Calculated properties

According to vdW-DF3-opt1, Nb2Ta2CN (space group No. 164) has a density of states within about 0.2 eV of the Fermi level of 0.381 states/eV per atom.
At the r²SCAN+rVV10 level, GeTe (space group No. 156) shows a density of states within about 0.2 eV of the Fermi level of 0.116 states/eV per atom.
According to HSE06, Sr2CuZn (space group R3m) has a density of states within about 0.2 eV of the Fermi level of 0.581 states/eV per atom and a mean Fermi velocity of 6.008 10⁵ m/s.
At the r²SCAN+D3(BJ)-ATM+SOC level, AgAu3 (space group No. 65) shows a density of states within about 0.2 eV of the Fermi level of 0.288 states/eV per atom and a mean Fermi velocity of 11.75 10⁵ m/s.
According to r²SCAN-L, NbTaCN (space group No. 25) has a density of states within about 0.2 eV of the Fermi level of 0.565 states/eV per atom and a mean Fermi velocity of 3.581 10⁵ m/s.
According to HSE06, Sc2Y2Ge2N (space group No. 139) has a density of states within about 0.2 eV of the Fermi level of 0.584 states/eV per atom.
According to LAK, ZnSb2 (space group No. 98) has a density of states within about 0.2 eV of the Fermi level of 0.045 states/eV per atom.
At the HISS level, LaHfRh2 (space group P4/mmm) shows a density of states within about 0.2 eV of the Fermi level of 0.594 states/eV per atom, a mean Fermi velocity of 4.124 10⁵ m/s, a shear modulus (Hill average) of 29.94 GPa, a Young's modulus (Hill average) of 83.58 GPa, an elastic constant C11 of 163.2 GPa and an elastic constant C12 of 119.4 GPa.